a-InGaZnO4 at a low density of 4.75 g/cm³, Ga atom (bonded to 4 O at 1.81 to 1.86 Å), defect-free quenched configuration #5 / r2SCAN with semicore states (remark: such values missed their lab check; a learned potential made the glass) / NQCC C_Q for Ga-71 16.0 MHz
dimerized Ge(100)-(2×1), θ(H) = 1 ML, one H on every dimer atom, reaction Ge-H* + WF6 → Ge-WF5* + HF (ligand exchange on a hydrogen-ended surface), 1.28 nm² surface cell / transition-state theory on rev-vdW-DF2//r2SCAN+rVV10 (remark: not checked against measurements) / log10 r (r in s⁻¹ per free site), from the gas phase at 1 Torr and 100 °C -15.9 / log10 r (r in s⁻¹ per free site), from the gas phase at 1 Torr and 200 °C -12.2 / log10 r (r in s⁻¹ per free site), from the gas phase at 1 Torr and 300 °C -9.7 / log10 r (r in s⁻¹ per free site), from the gas phase at 1 Torr and 400 °C -8.0 / log10 of the surface reaction rate constant in s⁻¹, starting from the adsorbed state, at 100 °C -8.7 / log10 of the surface reaction rate constant in s⁻¹, starting from the adsorbed state, at 200 °C -4.4
H loss from gas-phase SnHI2⁺ to give rearranged SnI2⁺ / ωB97M-V//ωB97X-D3(BJ) (remark: not checked against measurements) / fragmentation energy at 0 K 2.37 eV
monoclinic HfO2 (space group No. 14), magnesium–hydrogen complex (Mg_Hf–H_i), charge 0, spin 1/2, about C1 symmetry, nucleus: O with 3 Hf at 2.08 to 2.15 Å and 1 O at 2.34 Å, 2.34 Å from the atom with the most spin / hybrid DFT (HSE06) (remark: this charge is never the stable one) / isotropic part of the ¹⁷O hyperfine tensor -40.7 MHz / axial component of the ¹⁷O hyperfine tensor, (A∥ − A_iso)/2 -39.0 MHz / nuclear quadrupole coupling constant of ¹⁷O -3.33 MHz / ηQ 0.37 / net spin within the atom's Voronoi cell 0.234 electrons / integrated s spin density inside the atomic PAW sphere 0.007 electrons
transition state for C diffusion into Si-terminated TaSi2(10-12), between the most favorable on-surface site and the most favorable site in the first 2.15 Å below the surface, 1.0 C atoms/nm² / rev-vdW-DF2 / height of C relative to the top atomic plane of the clean surface -0.06 angstrom / d_min(C–Si) 1.76 angstrom / d_min(C–Ta) 2.20 angstrom / Bader effective charge of C -1.98 e
amorphous In-Ga oxide (In:Ga = 2:1), In atom (bonded to 4 O; 3.56 Å from the defect) at an O vacancy holding one H (charge -1; as H on metal; the missing O was bonded to 3 In and 1 Ga; nearest metals In at 1.7 Å, Ga at 2.2 Å, In at 2.2 Å, Ga at 2.5 Å and Ga at 3.5 Å) / LAK on r2SCAN geometries (remark: such values missed their lab check, which had only other elements; a learned potential made the glass; metals trap two of the electrons, and in HSE06 such forms are almost never as stable as charge +1) / ¹¹⁵In NMR quadrupolar coupling parameter C_Q 92 MHz
Mo (space group No. 229), free-standing (100) nanofilm (thickness 3 nm), thickness of 19 atomic planes / DFT (r2SCAN) (remark: not checked against measurements) / excess energy with respect to bulk at 0 K 0.229 eV atom⁻¹ / excess energy per unit nominal surface area at 0 K 3.50 J m-2
CHCHCHC* dissociation into CHCHC* and CH* on the Al-terminated θ-CuAl2(001) surface / r2SCAN+rVV10//rev-vdW-DF2 (remark: not checked against measurements) / surface reaction energy ΔE, each adsorbate in its own cell -0.17 eV
initially clean w-ZnO(10-10) after exchanging 6.0 O per nm² for 2 Br each, reaction O(surface) + 2 HBr(g) → 2 Br(surface) + H2O(g), 1.34 nm² surface cell / r2SCAN+rVV10 (remark: not checked against measurements) / mean differential reaction energy over the range from zero to this coverage -2.28 eV / ΔEr averaged over the coverage interval starting at 4.5 nm⁻² and ending at this coverage -1.49 eV
gas-phase dissociative electron attachment e⁻ + IrCp(CO)2 → IrCp(CO)⁻ + CO / B2GP-PLYP-D3(BJ)//ωB97X-D3(BJ) (remark: not checked against measurements) / reaction threshold energy from thermochemistry at 0 K 1.42 eV
the aqueous cleavage of the In-O bond of In(OH)2(H2O)-OIn(OH)2(H2O) (a cluster model of In2O3) by HO2⁻ (keeping its O-O bond), 3 further explicit waters, etchant at 1 mol/L, a path on which the metal first binds the new group / B3LYP-D4/C-PCM (remark: this method missed its lab check; the metal has fewer neighbors than in many solids, so may react far more easily than its film; the metal may hold too few waters; ωB97M-V's barriers on metals are below measured ones; forms with a further bridge, which can be much lower, were left out) / Gibbs energy change at 25 °C on going from the structure at the foot of the ωB97M-V barrier to the one at its top 36.4 kJ mol⁻¹
[RhCl6]³⁻(aq), singlet state, octahedral geometry / B3LYP-D4/C-PCM with 12 explicit outer waters / mean bond length ⟨Rh–Cl⟩ 2.403 angstrom / number of H-bonds donated by the solute to the outer waters 0.00 / number of solute–outer water hydrogen bonds with the solute as acceptor 12
amorphous oxide of In and Zn in the atomic ratio 1:1, O atom (neighbours Zn at 1.90 Å (which has 4 O), Zn at 1.96 Å (4 O), In at 2.18 Å (5 O), In at 2.44 Å (6 O); 1.56 Å from the defect) at an O vacancy (charge +2; the missing O was bonded to 3 In and 2 Zn; nearest metals In at 2.0 Å, In at 2.4 Å, Zn at 2.5 Å, Zn at 2.7 Å and In at 2.7 Å) / LAK with a full core hole on r2SCAN geometries (remark: such values missed their lab check; a learned potential made the glass) / chemical shift of the O K absorption edge onset vs. the same atom with the defect absent -0.55 eV / O K-edge absorption centroid shift relative to the same atom without the defect -0.11 eV
substitutional N at the O site in a-InGaZnO with In:Ga:Zn = 3:1:1, O site, originally CN = 4 with r(O–In) = 2.12, 2.24, 2.34, 2.37 Å / DD-PBE0 (remark: a learned potential made the glass; not checked against measurements, and a related check on crystals missed; a single hole may be bound too weakly; one site in one model; includes a lasting rearrangement of the glass) / donor level (1+/0) below Ec 0.30 eV / donor level (1+/0) above Ev 2.67 eV
amorphous Al2O3 surface with an OH density of 7.2 nm⁻², reaction O-H* + HfCl4 → O-HfCl3* + HCl, supercell area 1.11 nm², p_gas = 10 Pa / transition-state theory on ωB97M-V//r2SCAN+rVV10 (remark: r2SCAN+rVV10 missed its lab check on sticking probabilities; includes a surface proton's move; one patch of a glass that a learned potential made; other bonds change too; the saddle may be that of another motion; the slab has a lower form) / Arrhenius parameter Ea for the rate constant from the adsorbed state at 250 °C 0.85 eV / log10[k(250 °C)/s⁻¹] for the adsorbed precursor state reacting 6.2
the gas-phase dissociative electron attachment e⁻ + ZrMeCl → ZrCl⁻ + CH3 / r2SCAN-D4//ωB97X-D3(BJ) (remark: not checked against measurements; a ground state's spin is unsure) / reaction threshold energy from thermochemistry at 0 K 1.99 eV
11 atomic planes of N-terminated cubic (rock-salt) TiN(111) sandwiched between two fcc Ir(111) electrodes, stack listed bottom to top, 16:13:16 surface unit cells, maximum strain 0.5%, twist between close-packed rows of successive crystals 14° then 14°, leads aligned / DFT (r2SCAN) (remark: this method missed its lab check; an idealized interface; a lower structure may exist) / work of adhesion between the TiN and the upper Ir 1.85 J m-2
diamond cubic Si (space group Fd-3m), Pb on Si's site, neutral, 1e20 defects/cm³, 300 K, relaxation-time approximation / HSE06 (partly with r2SCAN force constants) + T-matrix and Boltzmann transport (remark: the same calculation in r2SCAN missed its lab check) / phonon frequency f_50 at 50% of the accumulated κph 3.8 THz / cutoff phonon mean free path for 50% accumulation of κ_lat 84 nm
a-SiO2 with Si-CH3 species at an areal density of 4.1 nm⁻², etch step (*O)3Si(CH3) + HF(g) + H2O(g) → (*O)3SiF + CH4(g) + H2O(g) (HF replacing CH3, with H2O as the proton's relay), at the Si atom initially coordinated to three O at 1.61, 1.64 and 1.66 Å and one C at 1.84 Å, breaking the 1.84 Å bond, 1.45 nm² supercell / HSE06-D3(BJ)//r2SCAN+rVV10 (remark: one patch of a glass that a learned potential made; one site of one small amorphous model) / theoretical electronic gap of the starting thin slab model, counting surface states 6.96 eV / E_HOMO (slab, before reaction, vs. vacuum) -7.94 eV / lowest unoccupied orbital energy of the initial slab on the absolute vacuum scale -0.98 eV / theoretical thin-slab band gap including surface states at the transition state 6.49 eV
gas-phase dissociative electron attachment e⁻ + RuCp(SiH3)(CO)2 → Ru(SiH3)(CO)2 + Cp⁻ / B2GP-PLYP-D3(BJ)//ωB97X-D3(BJ) (remark: not checked against measurements) / reaction threshold energy from thermochemistry at 0 K 3.22 eV
In-Ga-Zn oxide (amorphous, 4:2:3 metal atomic ratio), O atom (bonded to 2 In and 2 Ga; to 2 In and 1 Ga without the defect; 3.24 Å from the defect) at an O vacancy holding one H (charge -1; as H on metal; the missing O was bonded to 2 In and 1 Ga; nearest metals In at 1.9 Å, In at 2.1 Å, Ga at 2.9 Å, In at 3.1 Å and Ga at 3.2 Å) / LAK on r2SCAN geometries (remark: such values missed their lab check; a learned potential made the glass; it may ionize in a larger cell; metals trap two of the electrons, and in HSE06 such forms are almost never as stable as charge +1; includes a lasting rearrangement of the glass) / C_Q(¹⁷O) 1.91 MHz
gaseous Ni(C2H4)(CO), name: carbonyl(ethylene)nickel / ωB97M-V//ωB97X-D3(BJ) (remark: not checked against measurements; unsure, as CCSD(T) disagrees; the double hybrid and the other functionals disagree) / vertical ionization potential 7.23 eV / ionization energy (adiabatic) 6.74 eV
gas-phase reaction AlEt3(py) → AlEt3 + pyridine, py: pyridine / a collision-limit estimate on CCSD(T)//PBE0-D3(BJ) (remark: not checked against measurements) / upper-bound log10 k(p→∞) at 200 °C, with k in s⁻¹ 5.8 / upper-bound log10 k(p→∞) at 300 °C, with k in s⁻¹ 8.0 / upper-bound log10 k(p→∞) at 400 °C, with k in s⁻¹ 9.5
CH3NH_ad → CH3_ad + NH_ad on ZrSi2(021) (Si-term., c < a < b) / rev-vdW-DF2 / C–N distance in the transition state, breaking bond 2.09 angstrom / absolute value of the transition-state imaginary frequency, frozen slab 601 1/cm / net adsorbate charge at the transition state from Bader analysis -1.10 e / ZPE(TS) − ZPE(reactant state) -0.14 eV
the aqueous cleavage of the Ge-Si bond of Ge(GeH3)2(OH)-SiH3 (a cluster model of SiGe) by HF2⁻, 3 further explicit waters, etchant at 1 mol/L, direct path with no adduct / ωB97M-V/SMD//B3LYP-D4 (remark: this method missed its lab check; ωB97M-V's barriers for Ge and SiGe are far above those from measured etch rates) / gas-phase ΔEel part of the activation Gibbs energy at 25 °C -7.8 kJ mol⁻¹ / continuum solvation term of the activation Gibbs energy ΔG‡ at 25 °C 88.3 kJ mol⁻¹ / zero-point component ΔE_ZPE of the Gibbs activation energy at 25 °C 6.7 kJ mol⁻¹ / thermal contribution to the activation enthalpy (excluding zero-point energy) at 25 °C -1.6 kJ mol⁻¹ / entropic component of the activation free energy (−TΔS, 25 °C) 59.7 kJ mol⁻¹
Co at the Ru(0001)/TiN(001) coincidence interface, area per solute 1.01 nm², supercell with 16:11 surface cells, rotation angle 4.3°, in-plane strains in TiN of 3.1% and -0.2% / DFT (r2SCAN) (remark: not checked against measurements; an idealized interface, with no sites tried inside the TiN) / fracture-surface segregation energy of a solute in Ru, from a bulk substitutional site to the Ru fracture surface, negative if bound -0.45 eV
MoH2(cyclo[CCHCHCHCH])Cp adsorbed on Mo/N-terminated β-Mo2N(001) / rev-vdW-DF2 (remark: this method missed its lab check) / ΔEf (vs. Mo(s), CH4(g), H2(g)) 8.12 eV
Ru(0001)-p(2×2)-O (θ = 1/4, hcp sites), C atom (bonded to 3 H and C; 2.4 Å above the adsorbate-free surface's top heavy atom) of intact adsorbed C2H6, surface coverage 0.99 nm⁻² / PBEsol ΔSCF on r2SCAN+rVV10 geometries (remark: not checked against measurements) / EB(C 1s) + Φ(adsorbate-free surface) − EB(C 1s, C bonded to 3 H and C in C2H6 gas) -1.16 eV
rutile-type TiO2 with 2 substitutional Al on the Ti sublattice and 1 vacancy on the O sublattice per 16-formula-unit cell, lowest arrangement found, (101) film strained 50% of the way to the lattice of RuO2, space group P1, the ideal rutile cell's axes, single domain at 0 K and fixed strain / DFT (LDA) (remark: the same calculation in r2SCAN+rVV10 missed its lab check; the rutile cell can't hold a distortion that may lower it; for one orientation of the dopants; the cell is polar, so this may be a frozen ferroelectric's response; undoped rutile TiO2 comes out much too soft) / average total (electronic + ionic) dielectric constant 162 / out-of-plane ε(0) 269 / static dielectric constant ε0 in the a direction 76.8 / zero-frequency dielectric constant for E ∥ b 70.9 / εc(0) 338
In-Ga-Zn oxide (amorphous, 1:2:1 metal atomic ratio), Ga atom (neighbours O at 1.80, 1.87 and 1.92 Å; H at 1.58 Å; nearest metal Zn at 2.93 Å; 1.58 Å from the defect) at an O vacancy holding one H (charge 0; as H on metal; the missing O was bonded to 3 In and 1 Ga; nearest metals Ga at 2.2 Å, In at 2.4 Å, In at 2.5 Å, In at 2.6 Å and Zn at 3.1 Å) / DFT (r2SCAN) (remark: not checked against measurements; a learned potential made the glass; it may ionize in a larger cell; this method's Ga and In couplings were 30 to 70% too small in two measured radicals; the isotropic part lacks core polarization; this form is never the stable one in HSE06) / A_iso(⁶⁹Ga) 63.2 MHz / ⁶⁹Ga principal HFCC (smallest in magnitude) 57.7 MHz / principal ⁶⁹Ga hyperfine coupling constant of intermediate magnitude 58.3 MHz / principal ⁶⁹Ga hyperfine coupling constant of largest magnitude 73.5 MHz
clean W(110), reaction Hf(OtBu)4 → C16H35HfO4* + H* (by C-H scission; Hf(OtBu)4 = tetrakis(tert-butoxo)hafnium) at a full inhibitor layer of 3-hexyne (bound by hexyne → C6H9* + ½ H2; 3.4 per nm²), less one molecule per cell,, 1.48 nm² supercell / r2SCAN+rVV10 (remark: an unconfirmed saddle) / reacting C–H bond distance at the saddle point 1.39 angstrom / reacting H–W bond distance at the saddle point 1.81 angstrom / reacting C–W bond distance at the saddle point 2.43 angstrom
Rh(CH2CHCH2)(CO)2 adsorbed at the Si-terminated (011) face of MnP-structured RhSi, with axes b < a < c / rev-vdW-DF2 / d(Rh_ads–Si_surf), shortest 2.42 angstrom / shortest Rh(adsorbate)–Rh(surface) bond length 2.72 angstrom / d(C_ads–Si_surf), shortest 1.93 angstrom / d(C_ads–Rh_surf), shortest 2.05 angstrom / max. Rh-C bond length (adsorbate) 2.32 angstrom / maximum C-C bond length within the adsorbate 1.50 angstrom